## intermetallic Nb₆PtAg in #200
DFT (r2SCAN) results
enthalpy of formation: -0.14 eV/atom

## MgGa₂S₂Te₂ in #5
rVV10 results
remark: doubtful: it includes the strain energy of another functional's geometry
enthalpy of formation: -0.71 eV/atom

## Sc₆Lu₂InS₃ (scandium lutetium indium sulfide) in #12
DFT-PBEsol results
enthalpy of formation: -1.05 eV/atom

## CuBTe₂ in #122
DFT (r2SCAN) results
remark: doubtful: it includes the strain energy of another functional's geometry
enthalpy of formation: 0.10 eV/atom

## LaInAlGe₂ (lanthanum indium aluminum germanide) in #156
WC results
enthalpy of formation: -0.42 eV/atom

## Li3HfZr2Se6 in P-31m
rSCAN results
remark: doubtful: it includes the strain energy of another functional's geometry
enthalpy of formation: -1.53 eV/atom

## Mg₂Co₃As (magnesium cobalt arsenide) in #166
DFT-PBEsol results
enthalpy of formation: -0.20 eV/atom

## intermetallic NbTaV in #74
MS0 results
enthalpy of formation: 0.04 eV/atom

## intermetallic Ta₂Pd in #139
BEEF-vdW results
enthalpy of formation: -0.19 eV/atom

## NbRuAs (niobium ruthenium arsenide) in #216
DFT-PBEsol results
enthalpy of formation: -0.48 eV/atom

## MoP (molybdenum phosphide) in #63
TM results
enthalpy of formation: -0.47 eV/atom

## Ba₄AsCl₅ in #71
MACE-MPA-0 (machine-learned potential) results
enthalpy of formation: -2.28 eV/atom

## NbWRu6Si4 in I4/mmm
DFT (r2SCAN) results
enthalpy of formation: -0.52 eV/atom

## GaGe₂SbSe₅ in #156
DFT (r2SCAN) results
remark: doubtful: it includes the strain energy of another functional's geometry
enthalpy of formation: -0.26 eV/atom

## Ta₂WNbC₂ (tantalum tungsten niobium carbide) in #6
DFT (r2SCAN) results
enthalpy of formation: -0.54 eV/atom

## CuInSn in R-3m
PET-MAD-S 1.6 (machine-learned potential) results
enthalpy of formation: -0.01 eV/atom

## intermetallic Zn₂Al in #65
PET-OMAD-S (machine-learned potential) results
enthalpy of formation: 0.03 eV/atom

## BaPtWO₆ (barium platinum tungsten oxide) in #149
r²SCAN+rVV10 results
enthalpy of formation: -2.04 eV/atom

## AgS₂ (silver sulfide) in #9
PET-OMat-S (machine-learned potential) results
enthalpy of formation: 0.04 eV/atom

## Ba₂CaSnTe₄ (barium calcium tin telluride) in #10
PET-OMat-S (machine-learned potential) results
enthalpy of formation: -1.35 eV/atom

## Cs₃Br₂Cl in #63
DFT (LDA) results
remark: doubtful: it includes the strain energy of another functional's geometry
enthalpy of formation: -2.03 eV/atom

## MoSeTe in P63mc
MS-B86bl results
remark: doubtful: it includes the strain energy of another functional's geometry
enthalpy of formation: -0.24 eV/atom

## intermetallic TaNbW₆ in #65
BLYP results
enthalpy of formation: -0.08 eV/atom

## Pb₈SSe₃Te₄ in #166
DFT (r2SCAN) results
enthalpy of formation: -0.59 eV/atom